At the RPBE level, three-coordinated Si defect (2 × Si, 1 × O neighbors) near the interface of Si(001) with a SiO₂/HfO₂ stack, SiO₂ next to the Si (0.5 Å into the Si from interface 4, the lower (001) face of Si against SiO2, total charge 0, reaction: Si-H → bare Si + H in a nearby bond) (remark: one path at one site in one model; the bonds that change differ from those named; the same calculation in HSE06 missed its lab check) shows an Ea,fwd of 2.56 eV, an ETS − EFS of 0.76 eV and an energy change of the reaction (products minus reactants) of 1.80 eV. At the HSE06 level, a near-interface O vacancy in interface model 2 of SiO₂ on Si(001) (5.0 Å into the amorphous SiO2 from interface 1, total charge +1, reaction: Si-H-Si → Si-Si + H on a nearby anion) (remark: one path at one site in one model; not checked against measurements) shows an Ea,fwd of 2.42 eV. According to HSE06, an O vacancy near the interface of amorphous SiO2 on amorphous InGaZnO4 (0.1 Å into the amorphous SiO2 from interface 2, total charge 0, reaction: the O vacancy + H2 → 2 H on its cations) (remark: one path at one site in one model; not checked against measurements) has an Ea,fwd of 1.36 eV, an ETS − EFS of 2.23 eV and an energy change of the reaction (products minus reactants) of -0.87 eV. According to r2SCAN, an ordinary C–C bond in the vicinity of the interface of SiO₂ with the polar surfaces of 4H-SiC (model 4) (1.1 Å into the 4H-SiC from interface 1, the Si face, (0001), of 4H-SiC against SiO2, total charge 0, reaction: C-C + HCl → C-Cl + H-C) (remark: one path at one site in one model; not checked against measurements) has an Ea,fwd of 4.37 eV. According to r2SCAN, a threefold-coordinated N with a dangling bond (bonded to three Ga) near SiO₂/GaN interfaces on polar GaN faces (1.0 Å into the GaN from interface 2, the N face, (000-1), of GaN against SiO2, total charge 0, reaction: among the atoms of N-H + H′2, a step that breaks H-H and forms N-H and Si-H) (remark: one path at one site in one model; a more direct path may be much lower; not checked against measurements) has an Ea,fwd of 0.89 eV and an ETS − EFS of 0.75 eV. According to HSE06, the near-interface indium dangling bond (backed by two phosphorus atoms and one oxygen atom) in a stack of Al₂O₃ on indium-terminated InP(001) (0.5 Å into the InP from interface 1, the upper cation-terminated (001) face of InP against Al2O3, total charge +1, reaction: In-H + H in a bond of the channel → bare In + H2) (remark: one path at one site in one model; the bonds that change differ from those named; an end point may not be fully relaxed; not checked against measurements) has an Ea,fwd of 1.32 eV, an ETS − EFS of 1.18 eV and an energy change of the reaction (products minus reactants) of 0.14 eV. At the HSE06 level, silicon dangling bond with two Si neighbors and one O neighbor, near the interface between Si(001) and Al₂O₃ (0.6 Å into the Si from interface 2, the lower (001) face of Si against Al2O3, total charge 0, reaction: Si• + H2O → Si-OH + H) (remark: one path at one site in one model; the molecule starts bonded to another atom; a route with other bond changes is lower; the released atom ends up bonded, not free; an end point may not be fully relaxed; not checked against measurements) shows an Ea,fwd of 1.66 eV. At the r2SCAN+rVV10 level, a regular Al-O bond near the interface of Al2O3 on GaN(0001) (1.6 Å into the amorphous Al2O3 from interface 1, the Ga face, (0001), of GaN against Al2O3, total charge 0, reaction: among the atoms of Al-O + H2, a step that breaks Ga-O, O-Al and H-H and forms Ga-H and O-H) (remark: one path at one site in one model; a more direct path may be much lower; not checked against measurements) shows an Ea,fwd of 0.88 eV and an ETS − EFS of 0.38 eV. According to HSE06, oxygen vacancy near the a-Al₂O₃/a-InGaZn₄O₇ interface (6.4 Å into the amorphous InGaZn4O7 from interface 1, total charge 0, reaction: the O vacancy + H2 → 2 H on its cations) (remark: one path at one site in one model; not checked against measurements) has an Ea,fwd of 1.03 eV, an ETS − EFS of 1.25 eV and an energy change of the reaction (products minus reactants) of -0.22 eV. According to LC-ωPBE, silicon dangling bond with two Si neighbors and one O neighbor, near the interface between Si(001) and HfO₂ (0.4 Å into the Si from interface 1, the upper (001) face of Si against HfO2, total charge 0, reaction: Si• + H2 → Si-H + H) (remark: one path at one site in one model; the released atom ends up bonded, not free; an end point may not be fully relaxed; more than one step, with one saddle converged; the same calculation in HSE06 missed its lab check) has an Ea,fwd of 0.73 eV. At the r2SCAN+rVV10 level, V_O near the m-HfO₂(001)/a-SiO₂ interface (6.0 Å into the amorphous SiO2 from interface 1, total charge 0, reaction: Si-Si + H2O → Si-OH + H-Si) (remark: one path at one site in one model; may include a change elsewhere in the stack; not checked against measurements) shows an Ea,fwd of 1.80 eV, an ETS − EFS of 2.45 eV and an energy change of the reaction (products minus reactants) of -0.66 eV. At the HSE06 level, a regular O atom near the interface of amorphous HfO2 on amorphous InGaZnO4 (1.8 Å into the amorphous HfO2 from interface 1, total charge +1, reaction: O-H → H on another O, sought towards the channel's middle) (remark: one path at one site in one model; not checked against measurements) shows an Ea,fwd of 0.28 eV, an ETS − EFS of 0.53 eV and an energy change of the reaction (products minus reactants) of -0.25 eV. According to HISS, an N vacancy near the Si₃N₄/polar-GaN interfaces (6.0 Å into the GaN from interface 2, the N face, (000-1), of GaN against Si3N4, total charge +2, reaction: H in the N vacancy → the vacancy + H on a nearby anion) (remark: one path at one site in one model; not checked against measurements) has an Ea,fwd of 2.57 eV. According to RPBE, a Si dangling bond (backed by two Si and one Ge, a centre of the Pb family) near the interface of SiO2 on Si0.75Ge0.25(001) strained to Si (0.9 Å into the Si0.75Ge0.25 from interface 1, total charge 0, reaction: Si-H + HCl → Si-Cl + H2) (remark: one path at one site in one model; not checked against measurements) has an Ea,fwd of 0.81 eV, an ETS − EFS of 1.65 eV and an energy change of the reaction (products minus reactants) of -0.84 eV. According to r2SCAN, an O vacancy near the interface of orthorhombic Hf0.5Zr0.5O2(100) on amorphous SiO2 (5.0 Å into the amorphous SiO2 from interface 1, total charge 0, reaction: Si-Si + H2O → Si-OH + H-Si) (remark: one path at one site in one model; may include a change elsewhere in the stack; the start differs between HSE06 and r2SCAN; not checked against measurements) has an Ea,fwd of 1.26 eV. According to RPBE, an ordinary Si-Si bond close to the interface of SiO₂ with Si₀.₅Ge₀.₅(001) coherently strained to Si (1.6 Å into the Si0.5Ge0.5 from interface 1, total charge 0, reaction: Si-Si + HF → Si-F + H-Si) (remark: one path at one site in one model; not checked against measurements) has an Ea,fwd of 1.85 eV.